First-principles data

GFN1-xTB (tight binding) gives monoclinic Al2Ga4P3As3 (No. 8) an elastic Debye temperature of 339.8 K.
MACE-MPA-0 (machine-learned potential) predicts that pyrite-type iridium(IV) oxide has an elastic Debye temperature of 481.7 K.